DFT results

r2SCAN gives Ca2Cu3Si (P6_3/mmc) an elastic constant (C11) of 134 GPa, an elastic constant (C12) of 51.7 GPa, an elastic constant (C13) of 38.4 GPa, an elastic constant (C33) of 168 GPa and an elastic constant (C44) of 37.8 GPa.
r2SCAN gives Nb15In (Pm-3m) an elastic constant (C11) of 244 GPa, an elastic constant (C12) of 131 GPa and an elastic constant (C44) of 25.0 GPa.